Simulation summary

Q: What does LDA give for ordered SnGe0.5Si0.5CN4 (space group Pm, #6) (remark: doubtful: the cell and its end members may not have kept one structure)?
A: The energy of mixing from Sn2GeSi3N8 and Sn2GeC3N8 in the Pm structure is 17.76 meV/atom.